Simulation summary

When SiCl4 adsorbed on α-quartz SiO2(10-10) with 7.6 vicinal silanols per nm² (coverage 0.76 per nm², intact) is calculated with r²SCAN+rVV10, the deformation energy of the surface is 0.01 eV, the deformation energy of the adsorbate is 0.00 eV, the interaction energy of the deformed adsorbate and surface is -0.39 eV, the nonlocal dispersion term of the adsorption energy is -0.25 eV, the zero-point energy change on adsorption is 0.01 eV and the highest harmonic wavenumber of the adsorbate is 613 cm-1.